DFT results

At the PET-OMAD-S (machine-learned potential) level, Mo6Nb2W [C2/m] shows a lowest zone-centre optic mode frequency (negative when imaginary) of 141.3 cm-1.